First-principles data

Ta(100) deposited on CuSe2(010) by r²SCAN+rVV10 → work of separation W_sep 4.77 J/m2, minimum atom–atom distance between film and substrate 2.61 Å, work function difference (Ta minus CuSe2) -1.41 eV